Computed values

Task: estimate the SCAN result for C54 titanium disilicide (shear strain of +2.25% between the [100] and [001] directions).
Answer: density of states within about 0.2 eV of the Fermi level 0.349 states/eV per atom

Task: estimate the LDA result for MgZrCu (P4/nmm).
Answer: density of states within about 0.2 eV of the Fermi level 0.475 states/eV per atom

Task: estimate the PBEsol+SOC result for PdZrF<sub>6</sub> (No. 148) (pressure: 6 GPa).
Answer: density of states within about 0.2 eV of the Fermi level 1.076 states/eV per atom

Q: What does r2SCAN+rVV10 give for Ta<sub>4</sub>VFe<sub>5</sub> (No. 123) (remark: doubtful)?
A: The density of states within about 0.2 eV of the Fermi level is 0.665 states/eV per atom, the spin polarisation near the Fermi level is 50.43 % and the largest spin moment on one atom is 2.062 μB.

Q: What does r2SCAN+rVV10 give for CaRuPb<sub>2</sub>O<sub>6</sub> (No. 148)?
A: The density of states within about 0.2 eV of the Fermi level is 0.204 states/eV per atom, the spin polarisation near the Fermi level is 97.39 % and the largest spin moment on one atom is 1.339 μB.

Q: What does PBEsol give for MgCu2WN4 (I-42m) (+3% uniaxial strain along [100], other dimensions held)?
A: The density of states within about 0.2 eV of the Fermi level is 0.708 states/eV per atom, the energy relative to the unstrained cell is 6.273 meV/atom and the uniaxial stress, positive in tension is 5.774 GPa.

Q: What does rMS-RPBEl give for MoNi3Ge2Si2 (Amm2)?
A: The density of states within about 0.2 eV of the Fermi level is 0.565 states/eV per atom.

Q: What does PBEsol give for Sr<sub>5</sub>LaN<sub>4</sub> (No. 12) (under biaxial strain of +1% in the (100) plane, other dimensions fixed) (remark: doubtful: the average over energy may be far from the value at the Fermi level itself, and can even change the other way)?
A: The density of states within about 0.2 eV of the Fermi level is 0.305 states/eV per atom.

Q: What does r2SCAN+SOC give for Nb<sub>2</sub>IrGa<sub>3</sub> (No. 166)?
A: The density of states within about 0.2 eV of the Fermi level is 0.557 states/eV per atom.

Task: estimate the optB86b-vdW+SOC result for WNbPt<sub>2</sub> (No. 65) (keeping the WMoPt<sub>2</sub> lattice).
Answer: density of states within about 0.2 eV of the Fermi level 0.724 states/eV per atom

Q: What does LDA give for TiIr<sub>2</sub>B<sub>4</sub> (No. 71) (keeping the TiCo<sub>2</sub>B<sub>4</sub> lattice)?
A: The density of states within about 0.2 eV of the Fermi level is 0.402 states/eV per atom.

Q: What does PBEsol give for Mg4Pt2Ag (R-3m) (-1.6% biaxial strain in the (0001) plane)?
A: The density of states within about 0.2 eV of the Fermi level is 0.362 states/eV per atom, the energy relative to the unstrained cell is 5.046 meV/atom and the mean in-plane stress, positive in tension is -2.636 GPa.